First-principles data

BaZnSbF (space group #129) by PET-MAD-S 1.6 (machine-learned potential) -> formation energy -2.0 eV/atom
ordered Sc3Hf0.5Zr0.5 (space group #6), superlattice, 1/1 stacking by PBEsol -> formation energy 0.0 eV/atom
VPdAu (space group #59), superlattice, 2/2 stacking by vdW-DF-cx (remark: doubtful: it includes the strain energy of another functional's geometry) -> formation energy -0.2 eV/atom
BaGaBi (space group P3m1) by PBEsol -> formation energy -0.6 eV/atom